Simulation summary

Al₂Ga₂MgO₈Zn [Imm2], neutral magnesium on the gallium site (Mg_Ga), 28-atom supercell | r2SCAN | average outward breathing displacement of the defect's nearest neighbours: 0.054 Å | max. displacement of host atoms: 0.067 Å
AlMo, (100)-oriented slab, t ≈ 8 Å, outermost Al atoms replaced with Ti | PBEsol | DOS within ~0.2 eV of E_F: 0.847 states/eV per atom
Al₆As₇Ga [I4̄m2], neutral arsenic vacancy defect (v_As) (site 1 of 4), 28-atom supercell | PBEsol | computed largest spacing between adjacent energy levels near the Fermi level: 0.277 eV | computed HOMO-LUMO gap: 0.000 eV
L12 Ir₃Ti, palladium-on-iridium substitution (Pd_Ir), 1/24 substitution | r2SCAN | substitution energy E_sub: 0.37 eV
CsCl-type AlNi, silver-on-aluminum substitution (Ag_Al), 1/16 substitution | AM05 (remark: doubtful: it includes the strain energy of another functional's geometry) | substitution energy E_sub: 1.69 eV
N₄Ta₃Ti₅ [P4mm], zirconium-on-titanium substitution (Zr_Ti) (site 1 of 5), 1/20 substitution | r2SCAN+SOC (remark: doubtful: it includes the strain energy of another functional's geometry) | substitution energy E_sub: 0.71 eV
ScFe6Ge6 [P6/mmm] | PBEsol+DMFT (remark: not the ground state) | maximum PM-phase persistent d-shell moment: 1.187 μB | maximum equal-time d-shell moment: 2.028 μB | quasiparticle mass enhancement: 2.809
SrPdAgAs2 [P4/nmm], (100) surface, 6.6 Å film | MS-B86bl | work function: 4.01 eV